Ag2Au5Ga (Pbam) was studied in r2SCAN, where its ωp equals 6.36 eV, its Fermi velocity vF (rms) equals 10.1 ×10⁵ m/s, its product of electrical resistivity ρ and carrier mean free path λ equals 13.0 ×10⁻¹⁶ Ω m², its lowest plasma frequency ωp equals 5.52 eV, its plasma frequency along the direction where it is highest equals 7.33 eV and its ρ × λ (best axis) equals 10.4 ×10⁻¹⁶ Ω m².

VMo2Si (P42/mmc, #131) was studied in r2SCAN, where its minimum V–V interatomic distance equals 2.37 angstrom, its minimum Mo–Mo interatomic distance equals 2.42 angstrom and its Mo–Si nearest-neighbor distance equals 2.66 angstrom.

PtGeS4 (C2/m, #12) was studied in r2SCAN+rVV10, where its Ge–S nearest-neighbor distance equals 2.38 angstrom and its Pt–S nearest-neighbor distance equals 2.38 angstrom.

Tl3CeI7 (Cm) was studied in r2SCAN+rVV10, where its n(Tl 6s) per atom summed over filled states equals 2.0, its normalized first moment of the occupied Tl 6s projected density of states about the VBM equals -4.18 eV, its n(Tl 6p) per atom summed over filled states equals 1.0, its n(Ce 5d) per atom summed over filled states equals 2.0, its n(Ce 4f) per atom summed over filled states equals 1.1 and its normalized first moment of the occupied Ce 4f projected density of states about the VBM equals -1.02 eV.

Within r2SCAN, TaV5Mo6 (Immm, #71) is found to have a volume-normalised absorption cross-section of a small spherical particle in water over 400–700 nm of 10 μm²/μm³ and a volume-normalised absorption cross-section of a small spherical particle in water over 700–1350 nm of 4.1 μm²/μm³.

inverse Heusler Fe2CoGe was studied in r2SCAN, where its volume-normalised absorption cross-section of a small spherical particle in water over 400–700 nm equals 15 μm²/μm³ and its volume-normalised absorption cross-section of a small spherical particle in water over 700–1350 nm equals 5.8 μm²/μm³.

Within r2SCAN + spin-orbit coupling, sodium rhodizonate (NaC3O3) is found to have a valence-band spin-splitting energy of 0.00 meV, a valence-band spin-splitting coefficient α of 0.00 eV Å, a spin splitting of the conduction band of 0.00 meV and a spin-splitting coefficient αCB of 0.00 eV Å.

IrPd2Bi4 (C2/m, #12) was studied in r2SCAN, where its n(Bi 6p) per atom summed over filled states equals 3.1 and its centre of gravity of the occupied Bi 6p states with respect to the Fermi energy equals -3.21 eV.

Within r2SCAN+rVV10, C7H9N3O (P21/c, #14) is found to have a heat of formation of -0.17 eV per atom.

Ba3PtS2 (Immm, #71) was studied in HSE06, where its theoretical E_gap equals 2.56 eV.

Within r2SCAN+rVV10, SrAt3 (P21/m, #11) is found to have a heat of formation of -1.26 eV per atom.

Sr7Y6SF30 (R-3, #148) was studied in r2SCAN, where its G equals 47.0 GPa, its elastic modulus (E) equals 121 GPa, its Poisson ratio (ν) equals 0.29, its volumetric mass density equals 4.90 g cm⁻³, its modulus of hydrostatic compression equals 93.8 GPa and its universal anisotropy index (5G_V/GR + KV/KR − 6) equals 0.15.